Calculated properties

When Cu8SbAs3 [Amm2] is calculated with PET-OMAD-S (machine-learned potential), the formation energy per atom is 0.02 eV/atom.

When Pb3ZrTi2O9 [Pmm2] is calculated with PBEsol0, the computed band gap Eg is 4.07 eV.

When Ti2Si3C3Sn2 [R3m] is calculated with PET-OMat-S (machine-learned potential), the formation energy per atom is 0.29 eV/atom.

When ZrVMo2 [P2/m] is calculated with PET-OMat-S (machine-learned potential) (remark: without LO-TO splitting), the highest phonon wavenumber at q = 0 (without LO–TO splitting) is 257 cm^-1.